Formula & Symmetry & System & Theory & Remark & Result \\
\hline
Si-doped monoclinic Hf0.5Zr0.5O2 (P21/c) with 3.12% of cation sites doped and uncompensated O vacancies on 1.56% of O sites & - & no applied stress, one SQS realization with cell contents Zr16Hf15SiO63 & LDA & not checked against measurements & energy relative to the polar Pca21 phase -30.3 meV per formula unit \\
amorphous oxide with a metal composition of In:Ga:Zn = 2:1:2 & - & O atom (neighbours Ga at 1.79 Å (which has 4 O), In at 2.10 Å (5 O), In at 2.10 Å (5 O); 2.12 Å from the defect) at an O vacancy (charge +1; the missing O was bonded to 2 In, 1 Ga and 1 Zn; nearest metals Zn at 1.9 Å, In at 2.2 Å, Ga at 2.4 Å, In at 2.6 Å and Zn at 3.1 Å) & HSE06 on r2SCAN geometries & not checked against measurements; a learned potential made the glass; it may ionize in a larger cell; this form is never the stable one in HSE06 & isotropic ¹⁷O hyperfine coupling -55.7 MHz; principal ¹⁷O hyperfine value (smallest in size) -49.2 MHz; principal ¹⁷O hyperfine value (middle in size) -49.6 MHz; principal ¹⁷O hyperfine value (largest in size) -68.4 MHz \\
amorphous In-Ga-Zn oxide (In:Ga:Zn = 5:1:6) & - & O atom (bonded to 2 In and 2 Zn; 2.80 Å from the defect) at an O vacancy holding one H (charge -1; as H on metal; the missing O was bonded to 1 In and 3 Zn; nearest metals Zn at 1.6 Å, Zn at 1.8 Å, In at 2.0 Å, Zn at 2.2 Å and Zn at 3.1 Å) & HSE06 on r2SCAN geometries & such values missed their lab check; a learned potential made the glass; it may ionize in a larger cell; metals trap two of the electrons, and in HSE06 such forms are almost never as stable as charge +1 & quadrupole coupling C_Q of ¹⁷O -3.30 MHz \\
Zr4Al3 & P6/mmm & Al-rich by 0.2 at.% & PBEsol + transition-state theory with r2SCAN vibrations & the same calculation in r2SCAN missed its lab check on diffusion in compounds; leaves out a mechanism that could be faster; a lower path may exist & Arrhenius activation energy at 300 °C of the net-transport (not tracer) diffusivity of Zr (along c) 1.90 eV; log10 of the net-transport (not tracer) diffusivity of Zr in cm²/s at 100 °C (along c) -29.0; log10 of the net-transport (not tracer) diffusivity of Zr in cm²/s at 300 °C (along c) -20.0; log10 of the net-transport (not tracer) diffusivity of Zr in cm²/s at 400 °C (along c) -17.5 \\
amorphous In-Ga-Zn oxide (In:Ga:Zn = 1:1:4) & - & O atom (neighbours In at 2.15 Å (which has 6 O), In at 2.19 Å (6 O), In at 2.36 Å (6 O), Zn at 2.39 Å (5 O)), defect-free, quenched sample 4 & r2SCAN & not checked against measurements; a learned potential made the glass & initial-state O 1s binding-energy shift (relative to its element's mean in the defect-free film) 0.20 eV \\
V_O filled by two H in amorphous In-Ga-Zn-O, In:Ga:Zn = 3:2:1 & - & - & r2SCAN & a learned potential made the glass; not checked against measurements; in r2SCAN it would probably ionise first at some sites & standard deviation over sites of the lowest single-hop barrier (charge 0, H moves among the metals) 0.30 eV; standard deviation over sites of the lowest single-hop barrier (charge 0, from two H on metals to one H on metal and a hydroxyl) 0.48 eV \\
amorphous oxide with a metal composition of In:Ga:Zn = 10:1:1 & - & In atom (bonded to 5 O; 3.47 Å from the defect) at an O vacancy (charge +2; the missing O was bonded to 3 In; nearest metals In at 2.3 Å, In at 2.5 Å, In at 3.0 Å, In at 3.2 Å and In at 3.5 Å) & r2SCAN & such values missed their lab check, which had only other elements; a learned potential made the glass; the sign means little, as η is near 1 & quadrupole coupling C_Q of ¹¹⁵In -301 MHz; field-gradient asymmetry η 0.92 \\
Si(100)-(2×1) with the dangling bond of each dimer atom saturated by H & - & band of the antisymmetric deformation of CH3 bonded to Si (6 modes per cell) at the reacting site after the step Si-H* + SiMe3(NMe2) → Si-SiMe3* + HNMe2, 1.2 nm² per periodic cell & rev-vdW-DF2 & not checked against measurements; the product may have lower forms & infrared intensity (per cell, field normal to the surface) 7.9 km/mol \\
reduced-density amorphous InGaZnO4 (ρ = 5.24 g cm⁻³) & - & In atom (bonded to 5 O; 3.75 Å from the defect) at an O vacancy (charge 0; the missing O was bonded to 2 Ga and 1 Zn; nearest metals Zn at 1.4 Å, Ga at 1.7 Å, Ga at 2.8 Å, Ga at 3.6 Å and In at 3.7 Å) & r2SCAN & not checked against measurements; a learned potential made the glass; with the core hole its sign may differ & initial-state In 1s binding-energy shift (relative to its element's mean in the defect-free film) -0.10 eV; initial-state In 1s binding-energy shift (relative to the same atom without the defect) 0.01 eV \\
bare Mo(110) & - & reaction [C4H9O3P]H* + HfCl4 → [C4H9O3P]HfCl3* + HCl at a full inhibitor layer of butylphosphonic acid (bound by BuPO3H2 → PC4H10O3* + ½ H2; 5.9 per nm²), less one molecule per cell,, 1.54 nm² cell, gas at 10 Pa & transition-state theory on optB88-vdW//r2SCAN+rVV10 & not checked against measurements; a higher saddle may lie on the way; a lower path may exist; the reference layer relaxed to a lower form; with estimated vibrations & log10 of the net rate per site in s⁻¹, ignoring competing reactions (150 °C) -23.3; log10 of the net rate per site in s⁻¹, ignoring competing reactions (250 °C) -18.9; log10 of the net rate per site in s⁻¹, ignoring competing reactions (350 °C) -15.9 \\
bare (0001)-oriented α-Al2O3 substrate & - & ordered monolayer of the thiol C11H25NS (R-SH → RS* + H*, R = 11-aminoundecyl, H* on a surface anion), molecules packed at 3.41 per nm², 2 to a cell & BEEF-vdW on rev-vdW-DF2 geometries & this kind of calculation missed its lab check; such changes were mostly too negative & change in work function on coating (the step in the vacuum level, with no band bending) 1.41 eV \\
gas-phase reaction Ru(C2H5)Cp(CO) + cyclo[NHSiH2NHSiH2] → RuH(cyclo[NSiH2NHSiH2])(C2H5)Cp(CO) & - & second reactant: a molecular model of a silazane ring of two Si; surface modeled: silicon nitride & transition-state theory with Eckart tunneling on ωB97M-V//ωB97X-D3(BJ) & not checked against measurements; a structure keeps a stray imaginary mode & log10 of the reaction probability per collision (100 °C, high-pressure limit) -16.7; log10 of the reaction probability per collision (200 °C, high-pressure limit) -14.5; log10 of the reaction probability per collision (300 °C, high-pressure limit) -13.0; log10 of the reaction probability per collision (400 °C, high-pressure limit) -12.0 \\
Ti-alloyed polar Pca2₁ HfO2 with Ti on 9.38% of cation sites & - & zero stress, single Hf29Ti3O64 SQS cell, homogeneous polarization switching with polar and spacer layers interchanged & r2SCAN+rVV10 & - & mean travel of the anions relative to the cations 0.552 Å; effective charge of an anion over its travel -1.94 e \\
AbA BcB-stacked MoS2 bilayer at 0° twist & - & at 1 GPa vertical pressure, sites listed from the bottom up, capitals for anions & rev-vdW-DF2 with spin-orbit coupling & not checked against measurements & valence band maximum relative to the vacuum above (at Γ) -5.658 eV; share of the valence band maximum on layer 1 from the bottom 46 %; share of the valence band maximum on layer 2 from the bottom 54 %; conduction band minimum relative to the vacuum above (at 0.53 of the way from Γ to K) -4.511 eV; share of the conduction band minimum on layer 1 from the bottom 64 %; share of the conduction band minimum on layer 2 from the bottom 36 % \\
an adlayer of CH3C on Ir(211) & - & 1.09 nm² cell & r2SCAN+rVV10//rev-vdW-DF2 & - & mean formation energy per adsorbate (8.2 per nm², against CH4(g) and H2(g)) 1.12 eV; mean formation energy per adsorbate (9.1 per nm², against CH4(g) and H2(g)) 1.27 eV; mean formation energy per adsorbate (11.0 per nm², against CH4(g) and H2(g)) 1.59 eV \\
Ag–C2H4 bond cleavage in gas-phase Ag(C2H4) & - & - & PBE0-D3(BJ)//ωB97X-D3(BJ) & not checked against measurements & bond dissociation energy at 0 K 0.10 eV \\
fcc Cu(111)/S/fcc Cu(111) junction with 7.5 S atoms per nm² & - & bottom layer first, close-packed rows kept parallel, leads in twinned orientation & r2SCAN & an idealized interface; a lower structure may exist & net Bader charge per area of the S -5.8 e/nm² \\
GaN & P6_3mc & wurtzite-type, uniaxial tensile stress ∥ [0001] added to a fixed isotropic tension of 2 GPa, cell otherwise relaxed, stress and strain taken from the prestressed state & r2SCAN & not checked against measurements & ideal tensile strength (first peak of the true stress) 32.1 GPa; engineering tensile strain at the peak stress 13.2 % \\
pair of neutral Cr and Sr atoms in vacuum & - & lowest electronic state found, head-on collision, vs. center-of-mass energy & scalar-relativistic CCSD(T) & not checked against measurements & distance of closest approach (at 3000 eV) 0.3959 Å \\
aqueous B(OH)2-OB(OH)2 + F⁻ reaction (B–O cleavage, B2O3 cluster model) & - & 3 added explicit waters, c(etchant) = 1 mol/L, along the associative path & ωB97M-V/SMD//B3LYP-D4 & this method missed its lab check & electronic energy of the reactant complex relative to the separated reactants -58.0 kJ/mol; electronic energy of the first transition state relative to the separated reactants (B-F forms) -35.3 kJ/mol; electronic energy of the intermediate relative to the separated reactants (adduct) -69.8 kJ/mol; electronic energy of the second transition state relative to the separated reactants (B-O breaks) 1.6 kJ/mol; electronic energy of the product complex relative to the separated reactants -68.4 kJ/mol \\
CdS & F-43m & slip by 1/2[110] on (001), between atomic planes 1.47 Å apart & HSE06 on r2SCAN geometries & not checked against measurements & unstable stacking fault energy (also relaxed sideways) 1228 mJ/m² \\
monoclinic HfO2 & P21/c & La on Hf's site next to a vacancy of O, charge -2, spin 1/2, on the O site with 3 Hf at a mean 2.08 Å, about C1 symmetry, nucleus: Hf with 6 O at 2.13 to 2.44 Å, with the most spin & PBEsol on HSE06 geometries & hardly checked against measurements for such a metal; the orbital term is left out, and may be large; the isotropic part lacks core polarization & isotropic ¹⁷⁷Hf hyperfine coupling a 80.7 MHz; axial ¹⁷⁷Hf hyperfine coupling b (A∥ = a + 2b) -8.10 MHz \\
the gas-phase dissociative electron attachment e⁻ + MeCH=NH → HCNH + CH3⁻ & - & parent molecule: ethanimine & CCSD(T)//ωB97X-D3(BJ) & not checked against measurements & thermochemical threshold energy at 0 K 3.74 eV \\
bare Pt(111) slab & - & one impact of a neutral 6.8 eV Xe atom, incident at 30° from the normal, on a line that passes 0.61 Å from Pt at the top and 0.42 Å from Pt 2.3 Å below the top, slab at 0 K & r2SCAN molecular dynamics & not checked against measurements; one trajectory, not a mean & number of the slab's bonds left broken 0.00 \\
loss of one H atom from adsorbed Si3H8 to the surface, forming SiH3SiH2SiH2* and H*, on Si-terminated NbSi2(10-12) & - & - & RPBE//rev-vdW-DF2 & it probably has a faster way to split & activation barrier from the adsorbed reactant 0.04 eV; energy of the transition state relative to the gas-phase reactant -0.12 eV \\
substitutional Mg on the Al site at the 180° domain wall lying in the (21-30) plane of wurtzite AlN & - & IDB* domain wall, kink-to-kink distance 2½ cells, step carried by the kinks already present, charge state q = -1, planar defect density of 1 per 123 Å² of wall & HSE06 on r2SCAN+rVV10 geometries & not checked against measurements & barrier for the same area of wall without the defect 1.497 eV \\
Si-terminated C11b-WSi2(001) surface, atomically flat and clean & - & cut leaving the top layer 1.32 Å over a (Si) layer, smallest surface repeat unit & LAK + Boltzmann transport & the same calculation in r2SCAN missed its lab check on pure metals & diffuseness 1 - p of electron scattering (share of drift momentum lost, 0 if specular) 0.004; added resistivity times thickness per surface of a thick film 0.23 μΩ cm nm; diffuseness 1 - p of electron scattering (share of drift momentum lost, 0 if specular) (before relaxation) 0.004; added resistivity times thickness per surface of a thick film (if it were fully diffuse) 57.15 μΩ cm nm \\
gaseous Ni(CO) & - & name: carbonylnickel & r2SCAN-D4//ωB97X-D3(BJ) & the double hybrid and the other functionals disagree & adiabatic ionization energy 8.04 eV \\
dipolar dissociation (DD) channel e⁻ + Ge(O)H → O⁻ + [GeH]⁺ + e⁻ (gas phase) & - & - & CCSD(T)//ωB97X-D3(BJ) & not checked against measurements & thermochemical threshold energy at 0 K 10.95 eV \\
appearance of O⁺ from gaseous SbO2(OH) under electron impact (co-products: SbO(OH) + 2 e⁻) & - & - & CCSD(T)//ωB97X-D3(BJ) & not checked against measurements & thermochemical threshold energy at 0 K 15.83 eV \\
thermal ALD of Rh on Rh(111) from RhCl3, then Zn(C2H5)2 & - & doses: 10 Pa for 2 s then 100 Pa for 10 s, with 5 s purges & a mean-field microkinetic model on optB88-vdW//rev-vdW-DF2 (worse than guessing on published processes) & this model missed its lab check; saturation is unsure, as dense layers rebuild the surface; no growth of Rh, with solid C favoured; that may be false, as this functional puts deposition too far uphill & net Rh growth per cycle (100 °C) 0.0079 atoms/nm² \\
bare W(110) & - & reacted SiMe3(NHSiMe3) (split into C5H16NSi2 (on W) and CH3 (on W)), coverage 0.88 per nm² & r2SCAN on r2SCAN+rVV10 geometries & other products may be lower & work function with the adsorbate 3.59 eV \\